Computed values

formula & case & method & remark & binding energy E_b of the rhodium 3d5/2 level with respect to the Fermi energy after calibration to one experimental line [eV] & rhodium 3d5/2 core-electron binding energy shift (ΔCEBE) from the same level in the substrate [eV] & initial-state contribution to the Rh 3d5/2 core-level shift relative to the substrate peak [eV] & relaxation contribution to the Rh 3d5/2 chemical shift with respect to the substrate peak [eV] \\
\hline
bare Rh(111) & surface Rh atom (bonded to H and 9 Rh; 0.1 Å above the adsorbate-free surface's top heavy atom) beside intact adsorbed SiMe3(NHSiMe3), coverage 1.01 per nm² & r2SCAN ΔSCF on r2SCAN+rVV10 geometries & its lab check passed, but had no case like this; at best metastable, as a reacted form is lower & 306.88 & -0.34 & -0.41 & 0.07 \\